Computed values

| compound | case | theory | remark | reaction energy from total electronic energies [eV] | Δ_rG at 200 °C, p_i = 1 bar for every gas [eV] | Δ_rG at 300 °C, p_i = 1 bar for every gas [eV] | Δ_rG at 400 °C, p_i = 1 bar for every gas [eV] |
|---|---|---|---|---|---|---|---|
| the reaction [RuCl2(CO)3]2(g) + 26/3 SiH2I2(g) → Ru2Si3(s) + 13/3 SiI4(g) + 4/3 SiHCl3(g) + 6 CO(g) + 8 H2(g) | - | r2SCAN+rVV10//rev-vdW-DF2 | this method missed its lab check, putting depositions too far uphill | 0.13 | -5.87 | -6.98 | -8.10 |
| the reaction MoO2Br2(g) + H2(g) → Mo(s) + O2(g) + 2 HBr(g) | - | rev-vdW-DF2 | this method missed its lab check, putting depositions too far uphill | 5.48 | 4.79 | 4.66 | 4.53 |
| reaction TaCp(CO)4(g) + 2/3 Si3H8(g) → TaSi2(s) + 5/2 C2H4(g) + 4 CO(g) + 1/6 H2(g) | - | optB88-vdW//rev-vdW-DF2 | this method missed its lab check, putting depositions too far uphill | 2.30 | -1.03 | -1.73 | -2.41 |
| reaction Co(Me-amd)2(g) + 2/3 Si3H8(g) → CoSi2(s) + 2 CH3NC(CH3)NCH2(g) + 11/3 H2(g) | Me-amd: N,N'-dimethylacetamidinate | RPBE//rev-vdW-DF2 | this method missed its lab check, putting depositions too far uphill | -0.07 | -2.58 | -3.01 | -3.45 |
| reaction Ru(acac)2(CO)2(g) → Ru(s) + Hacac(g) + 3 CH2CO(g) + CO(g) | Hacac: acetylacetone (enol), acac: acetylacetonate | RPBE//rev-vdW-DF2 | this method missed its lab check, putting depositions too far uphill | 4.22 | 0.59 | -0.08 | -0.74 |
| reaction 1/2 [Al(N(CH3)2)3]2(g) + RhCp(CO)2(g) → RhAl(s) + CpH(g) + 3 CH3NCH2(g) + 2 CO(g) + H2(g) | - | RPBE//rev-vdW-DF2 | this method missed its lab check, putting depositions too far uphill | 3.15 | -1.48 | -2.31 | -3.15 |
| reaction Ru(cod)(CO)3(g) → Ru(s) + 13/2 C(s) + 3/2 CO2(g) + 3 CH4(g) | cod: 1,5-cyclooctadiene | RPBE//rev-vdW-DF2 | this method missed its lab check, putting depositions too far uphill | -4.09 | -6.34 | -6.77 | -7.18 |
| reaction WBr5(g) + 9 SiH3Cl(g) → WSi2(s) + 5/2 SiBr2(g) + 9/2 SiCl2(g) + 27/2 H2(g) | - | r2SCAN+rVV10//rev-vdW-DF2 | this method missed its lab check, putting depositions too far uphill | 7.28 | 0.39 | -0.88 | -2.17 |
| reaction 1/2 [RhCl(CO)2]2(g) + O2(g) → Rh(s) + 2 CO2(g) + 1/2 Cl2(g) | - | r2SCAN+rVV10//rev-vdW-DF2 | this method missed its lab check, putting depositions too far uphill | -3.75 | -4.17 | -4.26 | -4.34 |
| reaction Ru(tmm)(CO)3(g) + 6 Al(C2H5)3(g) → RuAl6(s) + CH3C(CH2)CH3(g) + 10 C2H4(g) + 8 C2H6(g) + 3 CO(g) | tmm: trimethylenemethane | r2SCAN+rVV10//rev-vdW-DF2 | this method missed its lab check, putting depositions too far uphill | 2.29 | -7.45 | -9.34 | -11.18 |
| reaction IrF6(gas) + 3/2 SiH4(gas) ⟶ Ir(solid) + 3/2 SiF4(gas) + 3 H2(gas) | - | optB88-vdW//rev-vdW-DF2 | this method missed its lab check, putting depositions too far uphill | -13.63 | -14.70 | -14.91 | -15.12 |
| reaction Ni(Me-amd)2(g) + 2/3 Si3H8(g) → NiSi2(s) + HMe-amd(g) + CH3NCCH2(g) + CH2NH(g) + 8/3 H2(g) | HMe-amd: N,N'-dimethylacetamidine, Me-amd: N,N'-dimethylacetamidinate | RPBE//rev-vdW-DF2 | this method missed its lab check, putting depositions too far uphill | -0.03 | -2.72 | -3.23 | -3.74 |
| the reaction 7 Al(CH3CH(CH2)CH3)3(g) + TiBr4(g) → Al3Ti(s) + 4 Al(CH3CH(CH2)CH3)2Br(g) + 13 CH3C(CH2)CH3(g) + 13/2 H2(g) | - | optB88-vdW//rev-vdW-DF2 | this method missed its lab check, putting depositions too far uphill | 8.09 | -4.79 | -7.09 | -9.39 |
| the reaction MoH2Cp2(g) + 2 SiH4(g) → MoSi2(s) + 5 C2H2(g) + 5 H2(g) | - | r2SCAN+rVV10//rev-vdW-DF2 | this method missed its lab check, putting depositions too far uphill | 9.53 | 4.10 | 3.10 | 2.07 |
| reaction HCHO(g) → 1/2 CO2(g) + 1/2 CH4(g) | - | r2SCAN+rVV10//rev-vdW-DF2 | not checked against measurements | -1.45 | -1.31 | -1.29 | -1.28 |
| reaction Ni(Me-amd)2(g) + 3 SiH2I2(g) → NiSi(s) + 2 CH3NC(CH3)NCH2(g) + 2 SiHI3(g) + 3 H2(g) | Me-amd: N,N'-dimethylacetamidinate | RPBE//rev-vdW-DF2 | this method missed its lab check, putting depositions too far uphill | 0.61 | -1.51 | -1.87 | -2.24 |
| the reaction Ru(EtCp)2(g) + 1/2 [Al(N(CH3)2)3]2(g) → RuAl(s) + 47/20 cyclo[C(CHCH3)CHCHCHCH](g) + 11/20 CH3NCH2(g) + 49/20 HCN(g) + 6 H2(g) | - | optB88-vdW//rev-vdW-DF2 | this method missed its lab check, putting depositions too far uphill | 9.55 | 0.99 | -0.46 | -1.92 |
| the reaction 3 Al(CH3CH(CH2)CH3)3(g) + TaCp(CO)4(g) → Al3Ta(s) + CpH(g) + 4 CH3CH(CH3)CH3(g) + 5 CH3C(CH2)CH3(g) + 4 CO(g) | - | RPBE//rev-vdW-DF2 | this method missed its lab check, putting depositions too far uphill | 1.02 | -6.54 | -8.00 | -9.44 |
| the reaction 3 CuAl2(s) + Al(CH3)3(g) → Al4C3(s) + 3 CuAl(s) + 9/2 H2(g) | - | r2SCAN+rVV10//rev-vdW-DF2 | this method missed its lab check, putting depositions too far uphill | -0.29 | -2.34 | -2.60 | -2.87 |
| reaction TiCl4(g) + 5/2 [AlI3]2(g) + 7/2 H2(g) → TiAl(s) + 4 AlClI2(g) + 7 HI(g) | - | r2SCAN+rVV10//rev-vdW-DF2 | this method missed its lab check, putting depositions too far uphill | 9.47 | 5.97 | 5.32 | 4.68 |
| the reaction 2 TaCl5(g) + 6 [Al(CH3)2Cl]2(g) → Ta2Al(s) + 11 Al(CH3)Cl2(g) + 13 CH3(g) | - | RPBE//rev-vdW-DF2 | this method missed its lab check, putting depositions too far uphill | 24.53 | 11.09 | 8.64 | 6.20 |
| reaction Al(CH3)3(g) + 1/2 [NiCl2]2(g) → Ni(s) + Al(CH3)Cl2(g) + 2 CH3(g) | - | rev-vdW-DF2 | this method missed its lab check, putting depositions too far uphill | 0.49 | -0.50 | -0.67 | -0.84 |